| Crystal | Space group | Case | Theory | Remark | Result |
|---|---|---|---|---|---|
| PtPd3Bi8 | R-3 | - | PET-OMAD-S (machine-learned potential) | - | G_VRH 18.40 GPa; modulus of elasticity (Hill average) 51.29 GPa; elastic constant C11 104.4 GPa; elastic constant C12 69.05 GPa; elastic constant C13 66.94 GPa; elastic constant C33 106.3 GPa |
| NaAlH4 | I41/a | - | GW (G₀W₀@PBEsol) | - | computed energy band gap 6.7 eV |
| Sn7ZnO8 | Amm2 | Pb replacing Sn (Pb_Sn) (site 2 of 5), 1 of 14 replaced | PBEsol+D3(BJ) | - | computed width of the largest electronic gap close to EF 0.630 eV; computed energy separation between the highest filled and lowest empty states 0.630 eV |
| Mg3Cu2Zn2P4 | P-3m1 | neutral missing P atom (v_P) (7-fold site), supercell size: 33 atoms | r2SCAN | - | DOS within ~0.4 eV of EF 0.147 states/eV per atom |
| Ce2SO3 | Pn-3m | - | SevenNet-0 (machine-learned potential) | doubtful: the cell and its end members may not have kept one structure | energy of mixing ΔE_mix (reference states: CeO2 and CeS2, both in space group Fm-3m) 355.7 meV/atom |
| TaNb3Co6Cu2 | Cm | neutral antisite Cu on the Nb sublattice (Cu_Nb) (next to 10 Co, 2 Cu, 3 Nb and 1 Ta), 36-atom cell, chemical potentials of the pure elements | PBEsol | - | formation enthalpy 0.4 eV |
| WTe2 | P-6m2 | 2D form, 3-layer stack | rVV10 | doubtful | ionization potential 4.8 eV |
| Heusler Co2MnGa | - | Pd replacing Mn (Pd_Mn), 1 of 8 replaced | PBEsol | doubtful | M_tot per cell 31.29 μB |
| Cs2MgCdBi2 | P-4m2 | - | PBEsol | - | DOS within ~0.4 eV of EF 0.096 states/eV per atom |
| Zr2Ti3Ge4 | P21/c | - | r2SCAN | - | DOS within ~0.4 eV of EF 0.586 states/eV per atom |
| WAs | I41md | (110) surface, 5.9 Å film | r²SCAN+rVV10 | - | computed energy band gap 0.0 eV |
| Ge4C | - | (11-20)-oriented slab, roughly 7 Å in thickness, a {110} face of the cubic parent, outermost germanium substituted with tin | HSE06 | doubtful | DOS within ~0.2 eV of EF 0.244 states/eV per atom |
| Li3LaAs2 | - | (10-10)-oriented slab, t ≈ 11 Å, outermost Li atoms replaced with Na | HSEsol | - | ionization potential 3.2 eV |
| RhIn4 | P4/mmm | - | PET-MAD-S 1.6 (machine-learned potential) | - | heat of formation -0.3 eV/atom |
| YFeGe | I4/mmm | - | PBEsol | - | lowest optical phonon frequency at Γ (imaginary shown as negative) 121.1 1/cm |
| Au6CuAl2 | Fmmm | Pb replacing Al (Pb_Al), 1 of 6 replaced | r2SCAN | - | DOS within ~0.4 eV of EF 0.289 states/eV per atom |
| Pd2Ag7 (0001) | P-31m | 6.9-Å-thick slab | r2SCAN | - | work function 4.6 eV |
| Sc4BBrCl4 (010) | C2/m | 3.6-Å-thick slab | HSEsol | - | computed energy band gap 0.9 eV |
| BaAg | Pnma | - | SOGGA | doubtful: it includes the strain energy of another functional's geometry | heat of formation -0.2 eV/atom |
| Au2Cu (10-10) | P-62m | 19.5-Å-thick slab | r2SCAN | - | surface energy 1.1 J m⁻² |
| NiPd5Si3 | Amm2 | - | PBEsol | - | DOS within ~0.4 eV of EF 0.251 states/eV per atom; highest zone-center phonon frequency of the computed cell 387.9 1/cm |
| NaBS2 | R-3c | Se replacing S (Se_S) (2-fold site), 1 of 24 replaced | SevenNet-l3i5 (machine-learned potential) | - | substitution energy E_sub 0.7 eV |
| CsAcS2 | R-3m | - | r2SCAN | - | computed width of the largest electronic gap close to EF 3.043 eV; computed energy separation between the highest filled and lowest empty states 3.043 eV |
| LaPtSn | P31m | Al replacing Sn (Al_Sn), 1 of 9 replaced | HSE06 | - | DOS within ~0.4 eV of EF 0.223 states/eV per atom |
| Sr2PbSn3Se9 | C2 | - | r2SCAN | doubtful: it includes the strain energy of another functional's geometry | heat of formation -0.8 eV/atom |
| MgCd3Te4 | P-43m | Bi replacing Te (Bi_Te), 1 of 16 replaced | r2SCAN | - | length of lattice vector a 6.544 Å; average distance from the dopant site to its 4 nearest neighbors 2.849 Å; per-atom volume change ΔV/V0 0.455 % |
| HfTi2Ga2 (100) | P4/mbm | 7.2-Å-thick slab | r²SCAN+SOC | - | DOS within ~0.2 eV of EF 1.125 states/eV per atom |
| Al4In2N5As | P1 | - | MACE-MPA-0 (machine-learned potential) | - | bulk modulus K 142 GPa |
| Ta4GaSe4S4 | F-43m | - | MS1 | - | cell volume per atom 21 Å³/atom |
| Mg4La2IrRh | Amm2 | Li replacing Mg (Li_Mg) (next to 2 Ir, 5 La, 4 Mg and 1 Rh), 1 of 12 replaced | vdW-DF-C09 | - | DOS within ~0.4 eV of EF 0.660 states/eV per atom |
| RuRh2Co (110) | P4/mmm | 7.5-Å-thick slab | PBEsol | - | DOS within ~0.2 eV of EF 1.417 states/eV per atom; spin polarisation of the electronic states near the Fermi level -27.64 %; largest on-site spin moment 1.770 μB |
| L12 CrPt3 | Pm-3m | Al substituting for Cr, 1 in 8 | BEEF-vdW | doubtful: it includes the strain energy of another functional's geometry | substitution energy E_sub -1.6 eV |